Formula	Symmetry	Theory	Mean V-site bond distance (CN = 12) [Å]
VTi3Si3Ge	Pm	DFT-PBEsol	2.722